compound; space group; case; functional; result
thortveitite-type indium germanate; -; Ca_In, 1 in 6; r2SCAN+rVV10; ΔE_sub -1.2 eV
copper aluminum diselenide (CuAlSe2); P4_2/m; (101) surface, 4.2 Å film; LDA; E_vac − E_CBM 3.6 eV